Calculated properties

At the DFT (PBEsol) level, a (010)-oriented slab of Fe2Co (approximately 8 Å thick, {110} in cubic notation, with manganese replacing the outermost iron) shows a density of states within about 0.2 eV of the Fermi level of 1.327 states/eV per atom, a spin polarisation near the Fermi level of -5.94 % and a largest spin moment on one atom of 2.719 μB.
According to DFT (PBEsol), a neutral Al antisite on the As site (site 5 of 5) in In5AlPAs5 (space group P1, no. 1) (24-site supercell) has a mean outward shift of the defect site's first shell of neighbours of 0.026 Å and a largest shift of a host atom of 0.082 Å.
At the DFT (PBE) level, a neutral Ge vacancy (next to 1 Ge and 3 Si) in Ge2Si (space group P3m1) (24-atom cell, Ge-rich) (remark: doubtful) shows a defect formation energy of 2.24 eV.
According to DFT (PBE), fluorite-type PtIn2(111) (film 7.3 angstroms in thickness) (remark: doubtful) has a density of states within about 0.2 eV of the Fermi level of 0.566 states/eV per atom.
At the PBE+D3(BJ) level, an atomically thin sheet of InGaSSe (space group P6_3mc, no. 186) (4-layer slab) (remark: doubtful) shows an ionization energy of 5.66 eV.
At the DFT (r2SCAN) level, NaHFCl (space group R3m) shows a calculated band gap of 5.34 eV.
At the PET-MAD-S 1.6 (machine-learned potential) level, a neutral Se-on-Sb antisite (site 1 of 2) in GeSb2Se4 (space group R3m) (28-atom cell, from the pure elements) (remark: doubtful: it includes the strain energy of another functional's geometry) shows a defect formation energy of 1.18 eV.
According to HSE06@PBE, α-PbF2(001) (space group Pnma, no. 62) (film 3.8 angstroms in thickness) has an ionization energy of 7.64 eV.
According to PBE0@PBE, a neutral vacant Te site in Ga4TeSe3 (space group P3m1, no. 156) (32-site supercell) has a calculated widest gap near the Fermi level of 1.136 eV and a calculated gap between filled and empty levels of 1.136 eV.
At the RPBE level, InGaAs2(11-20) (space group P3m1, no. 156) (film 8.4 angstroms in thickness) shows an ionization energy of 5.05 eV.
According to HSEsol, an atomically thin sheet of Ga2TeSe (remark: doubtful) has an electron affinity of 3.68 eV.
According to PBE0, Sn substituting for Al in T2-MgAl2C2 (space group P-3m1) (1 in 12) has a calculated gap between filled and empty levels of 0.000 eV, a net spin moment of the cell of 1 μB and a largest spin moment on one atom of 0.111 μB.
According to LAK, Au substituting for Pt in Cs2PtC2 (space group P-3m1) (1 in 6) has a largest spin moment on one atom of 0.036 μB.
At the DFT (PBEsol) level, MgCd2ZnTeSe3 (space group P1) shows a hole mass (harmonic mean over directions) of 0.239 m_e, a shear modulus (Hill average) of 16.97 GPa, a Young's modulus (Hill average) of 45.73 GPa, a highest zone-centre vibration of the computed cell of 281.8 cm⁻¹, an energy of mixing from MgCd2ZnTe4 and MgCd2ZnSe4 in the I-4 structure of 8.601 meV/atom and a Poisson's ratio (Hill average) of 0.348.
According to DFT (PBEsol), Hf2TiC3 (space group I4/mmm, no. 139) has a density of states within about 0.2 eV of the Fermi level of 0.139 states/eV per atom.
According to MACE-MPA-0 (machine-learned potential), NbWGeSi3 (space group Amm2, no. 38) has a shear modulus (Hill average) of 148.1 GPa, a Young's modulus (Hill average) of 362.1 GPa, a Poisson's ratio (Hill average) of 0.223, a longitudinal speed of sound in a polycrystal of 7.034 km/s, a transverse speed of sound in a polycrystal of 4.202 km/s and an elastic Debye temperature of 570.3 K.